Simulation summary

HSE06 hybrid DFT gives Fe on Ga's site with added H near the interface of amorphous SiO2 on amorphous InGaZnO4 (2.6 Å into the amorphous InGaZnO4 from interface 1) (remark: one site in one model; the glass itself may hold the carrier; includes a wider rearrangement of the stack; not checked against measurements) a +3/+1 trap level above the valence band edge of amorphous InGaZnO4 of 0.53 eV.